Simulation summary

| formula | symmetry | functional | transverse speed of sound in a polycrystal [km/s] | elastic Debye temperature [K] |
|---|---|---|---|---|
| Pt2CuAl | Pmmm, #47 | r2SCAN | 2.369 | 330.1 |
| InAl2As2Sb | Cm, #8 | MACE-MPA-0 (machine-learned potential) | 2.332 | 258.2 |
| LiScPd2 | P4/mmm, #123 | PBEsol | 2.446 | 329.8 |
| Fe6SiGe2 | P-62m | PBEsol | 2.876 | 423.7 |
| Zn2SnTe3Se | Cm, #8 | PET-MAD-S 1.6 (machine-learned potential) | 1.921 | 203.2 |
| K4Na3LiS2Se2 | Fmm2, #42 | PBEsol | 2.335 | 261.7 |
| BeCd4Se3Te2 | Imm2, #44 | PBEsol | 1.753 | 193.4 |
| Ru3Rh | Pm-3m | PET-OMAD-S (machine-learned potential) | 4.077 | 566.1 |